At the BEEF-vdW on rev-vdW-DF2 geometries level, an ordered monolayer of the sulfonic acid C18H38O3S (R-SO3H → RSO3* + H*, R = octadecyl, H* on a surface anion) on rutile SnO2, clean (110) surface (3.11 molecules per nm², 2 per cell) (remark: not checked against measurements; sensitive to the slab's thickness) shows a reaction energy per molecule (from the uncoated surface and the gas, negative if favourable) of -3.30 eV.

At the BEEF-vdW on rev-vdW-DF2 geometries level, an ordered monolayer of the thiol C6H6S (R-SH → RS* + ½ H2, R = phenyl) on W(110) (clean surface) (4.04 molecules per nm², 2 per cell) (remark: not checked against measurements; a ring has leant over, and binds through its carbons) shows a reaction energy per molecule (from the uncoated surface and the gas, negative if favourable) of -2.06 eV.

According to rev-vdW-DF2, Al(CH3)3F on Pt(111) (remark: a bond is so stretched that an adsorbate may be little more than its pieces) has a shortest bond from adsorbate Al to surface Pt of 2.43 Å, a shortest bond from adsorbate C to surface Pt of 2.13 Å and a Al-F bond length within the adsorbate of 1.67 Å.

At the r2SCAN+rVV10//rev-vdW-DF2 level, the elementary step Ta(CH3)3Cl2* → Ta(CH2)(CH3)2Cl2* + H* on the H-precovered (13.8 per nm²) Si-terminated TaSi2(10-12) surface (1.53 nm² cell) (remark: the same calculation in rev-vdW-DF2 missed its lab check on clean surfaces' barriers; the surface itself rearranges; it binds differently on the clean surface) shows an energy of the transition state less that on the clean surface, both relative to the gas of 1.96 eV.

According to r2SCAN+rVV10 on r2SCAN geometries, Ir_i in amorphous AlN (charge +2, Fermi level at mid-gap, mean over cells' lowest sites) (remark: not checked against measurements; a learned potential made the glass; charge or spin leaves the guest in some cells) has a solution energy (against bulk Ir) of 4.05 eV and a solution energy (against a free Ir atom) of -3.52 eV.

According to GGA-PBEsol, the band of the umbrella of CH3 bonded to Al and Mo (one mode per cell) at the reacting site after the step AlHMe2 → AlMe2* + H* on bare (110)-oriented Mo (1.1 nm² cell) (remark: such values missed their lab check in r2SCAN+rVV10; the product may have lower forms) has a harmonic wavenumber of 1173 cm-1.

According to GGA-PBEsol, the band of the Si-N stretch of NH2 bonded to Si (3 modes per cell) at the reacting site before the step N-H* + SiPh(OMe)3 → N-SiPh(OMe)2* + MeOH on β-Si3N4(0001) surface terminated with 6.0 NH2 and 6.0 NH per nm² (1.5 nm² cell) (remark: such values missed their lab check in r2SCAN+rVV10) has a harmonic wavenumber (intensity-weighted mean) of 827 cm-1.

According to RPBE, the (Bi_Ge + H_i) complex in Ge (at the measured lattice, charge 0, C3v symmetry) (remark: the cell may be too small) has a bond length H-Ge (at the defect, 64-site cell, one k-point) of 1.596 Å.

At the r2SCAN-D4//ωB97X-D3(BJ) level, the gas-phase protolysis Al(CH3CH(CH3)O)(CH3)Cl + HCl → Al(CH3CH(CH3)O)Cl2 + CH4 shows a reaction enthalpy at 298 K of -147.9 kJ/mol.

According to rev-vdW-DF2, a 5-atom Ag cluster on the hydroxylated m-HfO2 (-111) surface, with terminal and bridging OH coverages of 2.3 and 2.3 nm⁻² (lowest form found, unreacted with the surface) (remark: the same calculation in r2SCAN+rVV10 missed its lab check) has a binding energy per atom against isolated adatoms (positive if bound) of 1.04 eV, an energy to detach one atom as an isolated adatom of 1.07 eV, an energy per atom relative to the bulk metal of 1.11 eV, a binding energy per atom against free atoms (positive if bound) of 1.66 eV and an energy to split into adsorbed clusters of 3 and 2 atoms of 0.86 eV.

According to r²SCAN, a Ga atom (bonded to 4 O; to 5 O without the defect; 2.23 Å from the defect) at an O vacancy (charge +2; the missing O was bonded to 1 In and 3 Ga; nearest metals Ga at 2.1 Å, Ga at 2.2 Å, Ga at 2.3 Å, In at 2.5 Å and Ga at 3.1 Å) in amorphous phase of In-Ga-Zn-O with 1:4:1 cation stoichiometry (remark: not checked against measurements; a learned potential made the glass; includes a lasting rearrangement of the glass; without the cell's charged background, about 0.2 eV higher per unit of positive charge; with the core hole its sign may differ) has an initial-state Ga 1s binding-energy shift (relative to its element's mean in the defect-free film) of 0.25 eV and an initial-state Ga 1s binding-energy shift (relative to the same atom without the defect) of 0.34 eV.

According to HSE06 on r2SCAN geometries, an O atom (bonded to 3 In and 1 Zn; 2.94 Å from the defect) at interstitial H (charge -1; as H on metal; nearest metals Zn at 1.7 Å, Zn at 1.7 Å, Zn at 2.6 Å, Zn at 2.7 Å and Zn at 3.0 Å) in amorphous In-Ga-Zn oxide (In:Ga:Zn = 2:1:3) (remark: such values missed their lab check; a learned potential made the glass; usually not the lowest form at this charge; includes a lasting rearrangement of the glass) has a quadrupole coupling C_Q of ¹⁷O of -1.67 MHz.